Calculated properties

strontium silver lead sulfide SrAg₂PbS₄ (I4̄2m) by DFT-LDA -> D(E) averaged from about 0.2 eV below to about 0.2 eV above E_F 0.518 states/eV per atom
Hf3Te5Se (R3) by rev-vdW-DF2 -> D(E) averaged from about 0.2 eV below to about 0.2 eV above E_F 0.214 states/eV per atom
zirconium vanadium boride ZrV₂B₆ (P6/mmm), fixed NbV₂B₆ cell by HSE06 hybrid DFT -> D(E) averaged from about 0.2 eV below to about 0.2 eV above E_F 0.264 states/eV per atom
lanthanum rhodium nickel boride LaRh₂NiB (P4/mmm), fixed ScRh₂NiB cell by DFT (PBEsol) -> D(E) averaged from about 0.2 eV below to about 0.2 eV above E_F 0.145 states/eV per atom, largest local magnetic moment (spin contribution) 0.000 Bohr magnetons, Drude plasma energy ħω_p averaged over directions 3.270 eV, ab-plane unscreened plasma frequency 3.572 eV, Drude plasma energy ħω_p along the c axis 2.560 eV, product of resistivity and electron mean free path, averaged over directions 32.34 10⁻¹⁶ Ω m²
lanthanum rhodium germanide La₂Rh₃Ge (R3̄m), (0001) biaxial strain, ε = -1.5% by r2SCAN meta-GGA -> D(E) averaged from about 0.2 eV below to about 0.2 eV above E_F 0.490 states/eV per atom, E(ε) − E(0) 5.335 meV per atom, avg. in-plane stress (+ = tension) -3.047 GPa
intermetallic Ta₂MnFeRu₄ (I4/mmm) by DFT (PBEsol) -> D(E) averaged from about 0.2 eV below to about 0.2 eV above E_F 0.879 states/eV per atom, spin polarization near the Fermi level -6.61 %, largest local magnetic moment (spin contribution) 3.265 Bohr magnetons
gallium bismuth sulfide GaBiS₂ (P2/c), fixed AlBiS₂ cell by HSE06 hybrid DFT -> D(E) averaged from about 0.2 eV below to about 0.2 eV above E_F 0.090 states/eV per atom
rocksalt scandium monosulphide (Fm3̄m), -0.75% strain applied along the [001] axis by SOGGA -> D(E) averaged from about 0.2 eV below to about 0.2 eV above E_F 0.488 states/eV per atom, average Fermi velocity 7.761 10⁵ m/s, E(ε) − E(0) 0.969 meV per atom, applied uniaxial stress (σ > 0 for tension) -2.283 GPa
Ba2Zn4Bi3P (C222), -1.5% biaxial strain in the (001) plane by r2SCAN+SOC (remark: doubtful) -> D(E) averaged from about 0.2 eV below to about 0.2 eV above E_F 0.272 states/eV per atom, E(ε) − E(0) 3.375 meV per atom
ruthenium aluminum germanide Ru₂Al₂Ge (P3̄m1) by DFT (PBEsol) -> D(E) averaged from about 0.2 eV below to about 0.2 eV above E_F 0.497 states/eV per atom, Hill-averaged shear modulus G_H 72.35 GPa, Young's modulus (Voigt–Reuss–Hill average) 190.7 GPa, elastic stiffness c11 281.6 GPa, elastic stiffness c12 145.6 GPa, elastic stiffness c13 100.0 GPa
ordered In₀.₂₅Ga₀.₇₅As₀.₂₅Sb₀.₇₅ (P3m1), fixed InGa₃PSb₃ cell by DFT-LDA -> D(E) averaged from about 0.2 eV below to about 0.2 eV above E_F 0.067 states/eV per atom
intermetallic Mg₂Y₃Hf (P4/mmm) by r2SCAN+rVV10 -> D(E) averaged from about 0.2 eV below to about 0.2 eV above E_F 0.793 states/eV per atom
intermetallic WMoIrRh (Pmmm) by DFT-LDA -> D(E) averaged from about 0.2 eV below to about 0.2 eV above E_F 0.491 states/eV per atom, average Fermi velocity 7.173 10⁵ m/s
intermetallic BaLa₃Pd (Pm3̄m), fixed BaSr₃Pd cell by r2SCAN meta-GGA -> D(E) averaged from about 0.2 eV below to about 0.2 eV above E_F 2.280 states/eV per atom
intermetallic LaCoIn₅ (P4/mmm) by DFT-LDA -> D(E) averaged from about 0.2 eV below to about 0.2 eV above E_F 0.369 states/eV per atom
HfTi2S3Se3 (P3m1) by rVV10 -> D(E) averaged from about 0.2 eV below to about 0.2 eV above E_F 0.207 states/eV per atom, Hill-averaged shear modulus G_H 23.50 GPa, Young's modulus (Voigt–Reuss–Hill average) 58.51 GPa, elastic stiffness c11 117.0 GPa, elastic stiffness c12 26.87 GPa, elastic stiffness c13 14.30 GPa
silver nickel antimonide AgNiSb₂ (P3̄m1) by vdW-DF-C09 -> D(E) averaged from about 0.2 eV below to about 0.2 eV above E_F 0.364 states/eV per atom, average Fermi velocity 7.332 10⁵ m/s
vanadium tantalum nitride VTa₂N₃ (R32) by DFT-LDA -> D(E) averaged from about 0.2 eV below to about 0.2 eV above E_F 0.070 states/eV per atom
Ni2Pt2Al (C2/m) by optB88-vdW -> D(E) averaged from about 0.2 eV below to about 0.2 eV above E_F 1.115 states/eV per atom
Ir2CoNi (C2/m), -0.75% uniaxial strain along [100] by r2SCAN meta-GGA -> D(E) averaged from about 0.2 eV below to about 0.2 eV above E_F 1.010 states/eV per atom, average Fermi velocity 3.934 10⁵ m/s, spin polarization near the Fermi level -19.65 %, largest local magnetic moment (spin contribution) 2.088 Bohr magnetons, E(ε) − E(0) 1.001 meV per atom, applied uniaxial stress (σ > 0 for tension) -3.142 GPa
intermetallic CrNi₂Pd (P4/mmm) by LDA+SOC -> D(E) averaged from about 0.2 eV below to about 0.2 eV above E_F 1.247 states/eV per atom, largest local magnetic moment (spin contribution) 2.229 Bohr magnetons, largest absolute orbital contribution to an atom's magnetic moment 0.019 Bohr magnetons
SrCaCu2Ga2 (P-3m1) by r2SCAN meta-GGA -> D(E) averaged from about 0.2 eV below to about 0.2 eV above E_F 0.640 states/eV per atom
intermetallic HfFeCoGa (F4̄3m) by revTPSS -> D(E) averaged from about 0.2 eV below to about 0.2 eV above E_F 0.144 states/eV per atom
intermetallic Ag₄Zn₂Al (I4/mmm) by r2SCAN meta-GGA -> D(E) averaged from about 0.2 eV below to about 0.2 eV above E_F 0.269 states/eV per atom